Compound; Space group; System; Method; Interstitial oxygen binding energy [eV]; Relaxation volume of one O interstitial [Å^3]; Δμ_tot of the cell upon incorporation of a single O atom [Bohr magnetons]
monoclinic Cs5GdO4; Cm, #8; interstitial O; r²SCAN; 0.93; 7.2; 0.00